First-principles data

compound & space group & theory & ΔH$_{f}$ [eV/atom] \\
\hline
Mn$_{3}$Nb$_{2}$O$_{10}$ & P4$_{2}$/mnm & r²SCAN+U & -2.42 \\